Calculated properties

Calculations on PtCoRuV in #47 with hybrid DFT (HSE06) yield a density of states within about 0.4 eV of the Fermi level of 0.385 states/eV per atom and a highest zone-centre vibration of the computed cell of 293.8 cm⁻¹. Calculations on ordered Mg0.5Cd0.5CaO2 in #160 with r²SCAN+rVV10 (remark: doubtful: it includes the strain energy of another functional's geometry) yield a formation energy of -2.45 eV per atom. Calculations on La6Cu3Ni in Amm2 (+1% uniaxial strain along [010], other dimensions held) with hybrid DFT (HSE06) (remark: doubtful) yield a density of states within about 0.2 eV of the Fermi level of 0.803 states/eV per atom. With DFT (PBEsol), we obtain for CuSbSn in #129 a Drude plasma energy (mean over directions) of 6.039 eV, a Drude plasma energy (in the basal plane) of 6.232 eV, a Drude plasma energy (along c) of 5.635 eV, a resistivity times mean free path, ρλ (mean over directions) of 13.42 10⁻¹⁶ Ω m², a resistivity times mean free path, ρλ (in the basal plane) of 12.83 10⁻¹⁶ Ω m² and a resistivity times mean free path, ρλ (along c) of 14.78 10⁻¹⁶ Ω m². Calculations on BiSb3Te6 in Cm with r²SCAN+D3(BJ) yield a mean distance from Bi to its 6 nearest neighbours of 3.147 Å and a mean distance from Sb to its 6 nearest neighbours of 3.098 Å. With r²SCAN+rVV10+SOC, we obtain for GaAgCsFrCl6 in #216 (using the FrCsAgInCl6 cell parameters) a theoretical smallest direct gap of 1.560 eV. Calculations on NbTaW2Si2 in Fmm2 with hybrid DFT (HSE06) yield a bulk modulus of 261 GPa. With HISS, we obtain for Ru3Ti in #194 a volume of 13.6 Å³ per atom.